Simulation summary

ωB97M-V/SMD//B3LYP-D4 gives the second transition state for Ga–P bond cleavage in GaCl2(H2O)-PH2 (GaP cluster model) by HCl in aqueous solution (3 further explicit waters, etchant at 1 mol/L, its parts already together, a path on which the metal first binds the new group; at this point: Ga-Cl forms) (remark: the vibrations don't confirm a saddle) a Wiberg bond index (WBI) for the incipient Ga–Cl bond of 0.37. r2SCAN predicts that osmium diffusing by the vacancy mechanism in ZrN [Fm-3m, cubic] (N sublattice, paired with V_N, rich limits at the elemental references or the onset of spontaneous vacancy formation, other compounds not considered) (remark: this method missed its lab check; diffusion in real samples may be far faster) has an Ea for diffusion, equilibrium cv, Zr-rich of 3.19 eV and an Ea for diffusion, equilibrium cv, N-rich of 5.40 eV. harmonic transition-state theory on RPBE//rev-vdW-DF2 gives the reaction Rh(CH2CHCHCH2)(Cp)* + O* → Rh(CH2CHCHCH2)* + cyclo[CH(O)CHCHCHCH]* on Rh(211) precovered with 7.9 O per nm² (simulation cell of 1.78 nm² in the surface plane) (remark: the layer rearranges into a higher form than its reference, and a lower one may exist; the surface itself rearranges; only an estimate, as no saddle converged; may be too fast, as any rise to the separated fragments isn't counted) a log10(kf/s⁻¹) at 200 °C, per site at unit coverages of -30.8, a log10(kf/s⁻¹) at 300 °C, per site at unit coverages of -23.1 and a log10(kf/s⁻¹) at 400 °C, per site at unit coverages of -17.8. HSE06 gives C on O's site in bixbyite In2O3 [Ia-3] (net spin 1 μB at charge +5 and 0 μB at charge +4, in a metastable form at charge +4) (remark: it has rearranged away from the named sites; one charge is never the lowest (negative U); the same atoms are lower as another defect; an unsure charge correction; the host also self-traps holes; such barriers missed their lab check, and real ones can be far lower) a height of the crossing point above the initial-state minimum in the configuration coordinate diagram, hole capture at q = +4 of 0.10 eV. DD-r2SCAN gives Cl on O's site next to Ga on Al's site in alpha-Al2O3 [R-3c] (in its lowest form at each charge) (remark: not checked against measurements) a trap level Et − Ev (2+/1+) of 0.94 eV, a pressure dependence of the (+2/+1) level above EV, d(ET − EV)/dP of -17 meV/GPa and a pressure dependence of the (+2/+1) level depth below EC, d(EC − ET)/dP of 67 meV/GPa. HISS predicts that an N vacancy near the Si3N4/GaN interface, polar faces of GaN (d = 6.0 Å from interface 2 into GaN, (000-1) N-face of GaN abutting Si3N4, NN: 4 Ga) (remark: one site in one model; the same calculation in HSE06 missed its lab check) has an E(+3/+1) − EV, with EV of GaN of 0.84 eV, an E(+1/0) − EV, with EV of GaN of 3.45 eV and an E(0/-1) − EV, with EV of GaN of 3.54 eV. HSE06-D3(BJ)//r2SCAN+rVV10 predicts that the reaction SiCl2(g) + CH3* → CH2(SiHCl2)* (insertion in a surface bond) at a surface Si atom on otherwise H-covered 4H-SiC(11-20) (a neighbouring C bears H, 1.07 nm² cell) (remark: not checked against measurements) has an energy change on reactant adsorption (adsorbed minus separated) of -0.87 eV and an E(product) − E(separated reactants) of -1.97 eV. PBEsol on HSE06 geometries gives Al on Hf's site next to W on Hf's site in HfZrO4 [Pc] (polar orthorhombic phase, Hf and Zr in alternate (001) planes, charge 0, spin 1/2, about C1 symmetry, nucleus: Hf with 7 O at 2.03 to 2.26 Å, 3.79 Å from the atom with the most spin) (remark: hardly checked against measurements for such a metal; the isotropic part lacks core polarization) a Hf-177 isotropic HFCC of 3.91 MHz and a dipolar ¹⁷⁷Hf hyperfine coupling constant T (A∥ = a_iso + 2T) of 0.42 MHz.